rVV10 run on Ga2TeSe [C2/m, #12], free-standing 2D crystal, 3 layers finished: cleavage energy = 0.3 J/m2
rVV10 run on ScSbSe3 [R3m, #160], free-standing 2D crystal, 1 layer finished: cleavage energy = 0.4 J/m2
HSE06+D3 run on stannic selenide [R-3m, #166], free-standing 2D crystal, 2 layers finished: cleavage energy = 0.2 J/m2
PET-OMat-S+D3(BJ) (machine-learned potential) run on MgI2 [R-3m], sheet, 2 layers finished: cleavage energy = 0.2 J/m2
PET-MAD-S 1.6+D3(BJ) (machine-learned potential) run on AsP5 [Cm], sheet, 3 layers finished: cleavage energy = 0.4 J/m2
r²SCAN+D3(BJ) run on Pt2Hf3Se10 [C2/m, #12], free-standing 2D crystal, 2 layers finished: cleavage energy = 0.4 J/m2
rVV10 run on thorium nitride iodide [P4/nmm, #129], free-standing 2D crystal, 2 layers finished: cleavage energy = 0.4 J/m2
rVV10 run on PtSnTi2Se8 [C2/m, #12], free-standing 2D crystal, 1 layer finished: cleavage energy = 0.4 J/m2
LDA+SOC run on RhTeBr [P3m1, #156], free-standing 2D crystal, 1 layer finished: cleavage energy = 0.2 J/m2
PET-MAD-S 1.6+D3(BJ) (machine-learned potential) run on astatine [Cmce, #64], free-standing 2D crystal, 2 layers finished: cleavage energy = 0.3 J/m2
rVV10 run on MgCaP2Se6 [R3, #146], free-standing 2D crystal, 2 layers finished: cleavage energy = 0.3 J/m2
r²SCAN+D3(BJ)-ATM run on ZrHfS2Te2 [P2/m, #10], free-standing 2D crystal, 2 layers finished: cleavage energy = 0.3 J/m2